Computed values

Ti2MnRh in P4/mmm by r2SCAN meta-GGA → color coordinate L* 80, a* -2, b* coordinate in CIELAB colour space -1, metric chroma C*ab 2